## MoPt<sub>14</sub>Zn (P4/mmm, no. 123)
r2SCAN results
absorption of a small sphere in water (400 to 700 nm): 9.9 μm²/μm³
absorption of a small sphere in water (700 to 1350 nm): 2.0 μm²/μm³

## YMg<sub>2</sub>Pd<sub>4</sub>Zn (R-3m, no. 166)
r2SCAN results
absorption of a small sphere in water (400 to 700 nm): 28 μm²/μm³
absorption of a small sphere in water (700 to 1350 nm): 4.8 μm²/μm³